## isolated Sn adatom on NH-terminated TiN(111) (1 ML NH on the sites of the next N layer)
r2SCAN+rVV10 results
remark: an idealized termination
distance to the nearest N atom (at the easiest hop's saddle): 2.11 Å
height above the clean surface's outermost atom (at the easiest hop's saddle): 0.66 Å
Bader charge (at the easiest hop's saddle): 1.01 e
magnitude of its Hirshfeld spin moment (at the easiest hop's saddle): 0.00 μB

## isolated Sn adatom on θ-TaN (0001) whose next N sites are all taken by NH
rev-vdW-DF2 results
remark: an idealized termination
distance to the nearest N atom (at the easiest hop's saddle): 2.14 Å
height above the clean surface's outermost atom (at the easiest hop's saddle): 0.69 Å
Bader charge (at the easiest hop's saddle): 0.97 e
magnitude of its Hirshfeld spin moment (at the easiest hop's saddle): 0.00 μB